Calculated properties

Task: estimate the HSE06 result for a native O interstitial in triclinic La4 O12 Zr3 (P1, No. 1) (remark: further charges may be stable).
Answer: transition level above valence band (0/-2) 1.54 eV and transition level below conduction band (0/-2) 3.93 eV

Q: What does DD-RSH-CAM give for a vacant O site in monoclinic calcium magnesium metasilicate (CaMgSi2O6) (C2/c, No. 15) (8f site at (0.13, 0.1, 0.69)) (remark: further charges may be stable)?
A: The transition level above valence band (+2/0) is 5.45 eV and the transition level below conduction band (+2/0) is 3.60 eV.

Q: What does r²SCAN+rVV10 with HSE06 band edges give for a N-on-O substitution in triclinic C4H12CaO10 (P-1, No. 2) (atomic position 2i: 0.18, 0.52, 0.41) (remark: further charges may be stable)?
A: The transition level above valence band (+1/-1) is 2.43 eV and the transition level below conduction band (+1/-1) is 3.71 eV.

Q: What does r²SCAN+rVV10 with HSE06 band edges give for a vacant Sb site in orthorhombic Sb1 Sc1 Te3 (Pnma, No. 62)?
A: The transition level above valence band (+1/-1) is 0.23 eV, the transition level below conduction band (+1/-1) is 0.92 eV, the transition level above valence band (-1/-3) is 0.54 eV and the transition level below conduction band (-1/-3) is 0.61 eV.

Task: estimate the HSE06 result for a vacant Cl site in tetragonal gold monochloride (AuCl) (I41/amd, No. 141).
Answer: transition level above valence band (+1/0) 0.05 eV, transition level below conduction band (+1/0) 2.10 eV, transition level above valence band (0/-1) 1.05 eV and transition level below conduction band (0/-1) 1.10 eV

Task: estimate the HSE06 result for the N–Cu complex (N_As–Cu_Ga) in zinc-blende gallium(III) arsenide.
Answer: transition level above valence band (0/-1) 0.12 eV, transition level below conduction band (0/-1) 1.23 eV, transition level above valence band (-1/-2) 0.46 eV and transition level below conduction band (-1/-2) 0.89 eV

Q: What does HSE06 give for a Mo-on-vanadium substitution in monoclinic Ir1 O9 V3 (C2/c, No. 15) (at (0, 0.47, 0.25) on a 4e lattice site) (remark: further charges may be stable)?
A: The transition level above valence band (+1/0) is 0.90 eV and the transition level below conduction band (+1/0) is 0.77 eV.

Task: estimate the DD-RSH-CAM result for Li on Mg's site in MgCdSe2 (R3m) (remark: further charges may be stable).
Answer: transition level above valence band (+1/-1) 0.64 eV and transition level below conduction band (+1/-1) 2.38 eV

Task: estimate the r²SCAN+rVV10 with HSE06 band edges result for a F-on-O substitution in orthorhombic C5H5AgClN3O3 (P21212, No. 18) (4c site (0.13, 0.4, 0.53)).
Answer: transition level above valence band (+1/0) 0.24 eV, transition level below conduction band (+1/0) 3.48 eV, transition level above valence band (0/-1) 1.23 eV and transition level below conduction band (0/-1) 2.49 eV

Q: What does HSE06 give for Sb on Sn's site in CdSnAsP (I212121)?
A: The transition level above valence band (+1/0) is 0.75 eV and the transition level below conduction band (+1/0) is 0.00 eV.

Task: estimate the PBE0 result for the Zr–Sc complex (Zr_Hf–Sc_Hf) in m-hafnia.
Answer: transition level above valence band (+1/0) 0.65 eV and transition level above valence band (0/-1) 0.92 eV

Q: What does r²SCAN+rVV10 with HSE06 band edges give for Pb on the Se site in clausthalite (lead(II) selenide) (remark: further charges may be stable)?
A: The transition level above valence band (+4/0) is 0.28 eV, the transition level below conduction band (+4/0) is 0.44 eV, the transition level above valence band (0/-1) is 0.41 eV, the transition level below conduction band (0/-1) is 0.31 eV, the transition level above valence band (-1/-2) is 0.42 eV and the transition level below conduction band (-1/-2) is 0.30 eV.

Q: What does r²SCAN+rVV10 with HSE06 band edges give for a N-on-Se substitution in tetragonal ordered Cd0.5Zn0.5Se (P-4m2, No. 115) (remark: further charges may be stable)?
A: The transition level above valence band (0/-1) is 0.23 eV and the transition level below conduction band (0/-1) is 1.61 eV.

Q: What does r²SCAN with HSE06 band edges give for a Cr-on-Cu substitution in tetragonal Al1 Cu2 In1 S4 (I-42m, No. 121)?
A: The transition level above valence band (+1/0) is 1.06 eV and the transition level below conduction band (+1/0) is 0.70 eV.

Task: estimate the HSE06 result for the S–B complex (S_N–B_Al) in w-aluminum nitride.
Answer: transition level above valence band (+1/-1) 5.13 eV and transition level below conduction band (+1/-1) 0.47 eV

Task: estimate the HSE06 result for Pb on Na's site in Na4PbO4 (P-1) (site 2i at 0.24 0.98 0.57) (remark: further charges may be stable).
Answer: transition level above valence band (+3/+2) 0.88 eV, transition level below conduction band (+3/+2) 1.94 eV, transition level above valence band (+2/+1) 0.93 eV, transition level below conduction band (+2/+1) 1.88 eV, transition level above valence band (+1/0) 2.71 eV and transition level below conduction band (+1/0) 0.11 eV

Q: What does r²SCAN with HSE06 band edges give for a Ti-on-Ta substitution in monoclinic In1 O12 P2 S1 Ta1 (Cc, No. 9) (remark: further charges may be stable)?
A: The transition level above valence band (0/-1) is 1.67 eV, the transition level below conduction band (0/-1) is 3.37 eV, the transition level above valence band (-1/-2) is 4.81 eV and the transition level below conduction band (-1/-2) is 0.23 eV.

Task: estimate the r²SCAN with HSE06 band edges result for P on C's site in CaB2C2 (I4/mcm).
Answer: transition level above valence band (+1/0) 0.97 eV and transition level below conduction band (+1/0) 0.03 eV

Q: What does HSE06 give for a native Zn interstitial in scheelite-type SrZnF4 (remark: further charges may be stable)?
A: The transition level above valence band (+2/0) is 5.55 eV and the transition level below conduction band (+2/0) is 2.05 eV.

Task: estimate the HSE06 result for a vacant Si site in trigonal B1 La1 O5 Si1 (P31, No. 144).
Answer: transition level above valence band (+2/0) 1.38 eV, transition level below conduction band (+2/0) 5.79 eV, transition level above valence band (0/-1) 2.29 eV and transition level below conduction band (0/-1) 4.89 eV

Q: What does r²SCAN+rVV10 with HSE06 band edges give for Zn on In's site in zinc-blende InSb (F-43m)?
A: The transition level above valence band (0/-1) is 0.02 eV and the transition level below conduction band (0/-1) is 0.35 eV.
When InSb (F-43m) is measured, the defect level above the valence band is 0.0091 eV (for Zn, acceptor) and the defect level above the valence band is 0.18 kcal/mol (for Zn, acceptor).

Task: estimate the r2SCAN result for the H–vacancy complex (H_i–Va_In) in monoclinic IGZO (InGaZnO4) (P2/m, No. 10) (atomically ordered alloy).
Answer: transition level above valence band (-1/-2) 0.45 eV

Task: estimate the HSE06 result for an O-on-F substitution in perovskite potassium magnesium trifluoride (Pm-3m, No. 221).
Answer: transition level above valence band (+1/0) 1.56 eV, transition level below conduction band (+1/0) 8.05 eV, transition level above valence band (0/-1) 5.02 eV and transition level below conduction band (0/-1) 4.59 eV

Q: What does HSE06 give for a S-on-P substitution in monoclinic Ir1 P1 Sb1 (P21/c, No. 14) (remark: further charges may be stable)?
A: The transition level above valence band (+1/-1) is 0.93 eV and the transition level below conduction band (+1/-1) is 0.53 eV.